{"compound": "Al4Hf3B2", "space_group": "R32", "method": "PET-OMat-S (machine-learned potential)", "average volume per atom [Å³ per atom]": 15.3}
{"compound": "SnBrI", "space_group": "C2/m", "method": "rVV10", "average volume per atom [Å³ per atom]": 37.9}
{"compound": "TaSi3C4", "space_group": "R3m", "method": "r²SCAN", "average volume per atom [Å³ per atom]": 11.3}
{"compound": "Sr3PBr3", "space_group": "Pm-3m", "method": "r2SCAN+SOC", "average volume per atom [Å³ per atom]": 34.0}